First-principles data

compound & space group & case & method & remark & result \\
\hline
In2GaAs2Sb & Pmm2 & neutral As vacancy (site 1 of 4), 24-atom cell & vdW-DF2 & - & calculated gap between filled and empty levels 0.000 eV \\
Sc$_3$GaCN & P$\bar{3}$m1 & W$_\text{Sc}$ (next to 3 C), 1 in 18 & HSE06 & - & substitution energy -2.16 eV \\
RhIn$_2$ & P$\bar{6}$2m & - & HISS & - & calculated band gap 0.00 eV \\
Ti$_2$TlC MAX phase & - & Si$_\text{C}$, 1 in 8 & rSCAN & - & density of states within about 0.4 eV of the Fermi level 0.403 states/eV per atom \\
CoNi3Cu2 & Pmn21 & - & HSE03 & - & calculated band gap 0.00 eV \\
ordered KAuSe$_{1.75}$S$_{0.25}$ & Imm2 & - & v2-sregTM & - & calculated band gap 1.07 eV \\
Pt$_{13}$Ni$_3$ & Amm2 & V$_\text{Pt}$[0] (site 6 of 7), 32-atom cell & r2SCAN & - & density of states within about 0.4 eV of the Fermi level 1.068 states/eV per atom; spin polarisation near the Fermi level -27.52 %; net spin moment of the cell 14.81 μB; largest spin moment on one atom 1.185 μB \\
CdZnSe2 & I-42d & Sb substituting for Se, 1 in 16 & r2SCAN & - & lattice constant a 5.907 Å; lattice constant c 11.88 Å; mean distance from the doped site to its 4 nearest neighbours 2.675 Å; change in volume per atom 1.298 % \\
(110) PbZrF$_6$ surface & Cmme & 15.6 Å film & sX-LDA & - & ionization potential 9.93 eV \\
La4Ga3Sn & Pmm2 & Zn substituting for Ga (site 1 of 3), 1 in 12 & HSE06 & - & density of states within about 0.4 eV of the Fermi level 0.743 states/eV per atom \\
Ta$_2$RhC & R$\bar{3}$m & Nb$_\text{Ta}$, 1 in 14 & HSE06 & - & density of states within about 0.4 eV of the Fermi level 0.384 states/eV per atom \\
ordered In$_{0.8}$Ga$_{0.2}$Te$_{0.6}$Se$_{0.4}$ & C2/m & Ga$_\text{In}$[0] (site 1 of 2), 30-atom cell, from the pure elements & MS-PBEl & doubtful: it includes the strain energy of another functional's geometry & formation energy 0.19 eV \\
ordered Hf$_{0.75}$Ti$_{0.25}$S$_{0.75}$Se$_{1.25}$ & - & two-dimensional structure & r²SCAN+D3(BJ) & - & ionization potential 5.92 eV \\
CdHg2Zn2Te5 & I-4m2 & (100) surface, 8.9 Å film & PBEsol & - & ionization potential 4.99 eV \\
Ca2AgGaN & P21/m & (010) surface, 5.4 Å film & HSE06 & - & calculated band gap 0.00 eV \\
SrCoNiP2 & I-4m2 & - & PBEsol & - & density of states within about 0.4 eV of the Fermi level 0.814 states/eV per atom; spin polarisation near the Fermi level -3.34 %; largest spin moment on one atom 0.170 μB \\